DFT results

When interfacial Cr in the Cu(111)/Ta-TaN(0001) coincidence interface (Ta-terminated TaN, WC structure type) (1 solute per 0.66 nm², 4:3 surface unit cell match, twist angle 30°, TaN strain -0.6% and -0.6%) is calculated with r2SCAN meta-GGA (remark: not checked against measurements; an idealized interface, with no sites tried inside the TaN; the host has moments that may be an artifact; the conductor would break within itself first), the free-surface segregation energy from a substitutional site in bulk Cu (negative if bound) (solute on the TaN fracture surface) is -0.44 eV. When zinc at the coincidence-lattice interface between Cu(111) and the N-terminated (000-1) face of wurtzite-structure AlN (1 solute per 0.72 nm², 13:9 surface unit cell match, twist angle 13.9°, AlN strain -2.2% and -2.2%) is calculated with r2SCAN meta-GGA (remark: not checked against measurements; an idealized interface, with no sites tried inside the AlN; the cell's two interfaces act on each other across the thin layer; the conductor would break within itself first; the fracture surfaces are metastable; includes a transfer of charge that parted faces wouldn't have), the free-surface segregation energy from a substitutional site in bulk Cu (negative if bound) (solute on the AlN fracture surface) is -1.96 eV.